Al2B4PAs5 (space group Cm), Si substituting for As (site 3 of 5), 1 in 15 / PET-MAD-S 1.6 (machine-learned potential) / substitutional energy 0.7 eV
Ti3Ir2Pt (space group P4/mmm), (110) surface, 8.1 Å film / SOGGA (remark: doubtful: it includes the strain energy of another functional's geometry) / γ$_{surf}$ 2.6 J/m2